Simulation summary

Calculations on monoclinic Ta2NbRu4Co5 (space group Pm) with MVS yield a density of electronic states g(E) within roughly 0.4 eV on either side of the Fermi level of 1.103 states/eV per atom.

Calculations on the tetragonal TlCuF3(100) surface (space group I4/mcm) (8.9 Å film) with hybrid DFT (HSE06) yield a density of electronic states g(E) within roughly 0.2 eV on either side of the Fermi level of 0.171 states/eV per atom.

Calculations on monoclinic Si3GeS4 (space group C2) with r²SCAN+D3(BJ) yield a formation energy per atom of -0.47 eV atom⁻¹.

With DFT (r2SCAN), we obtain for Al substituting for Ti in AlB2-type TiB2 (space group P6/mmm) (1 in 8) a density of electronic states g(E) within roughly 0.4 eV on either side of the Fermi level of 0.128 states/eV per atom.